{"compound": "AuSb2Se", "space_group": "C2/m", "method": "r²SCAN", "absorption of a small sphere in water (400 to 700 nm) [μm²/μm³]": 8.5, "absorption of a small sphere in water (700 to 1350 nm) [μm²/μm³]": 1.4}
{"compound": "Zr4O", "space_group": "#221", "method": "r²SCAN", "volume [Å³ per atom]": 18.8}